r²SCAN+rVV10 shifted to the HSE06 gap predicts that C12H14CoN4O6 [P-1] has a refractive index at 589 nm (at 50° from a) of 1.49, a refractive index at 589 nm (at 32° from b) of 1.88 and a refractive index at 589 nm (at 41° from c) of 1.93.
r²SCAN shifted to the HSE06 gap predicts that La10MgTi7O30 [P3] has a refractive index at 589 nm (across c) of 2.32 and a refractive index at 589 nm (along c) of 2.20.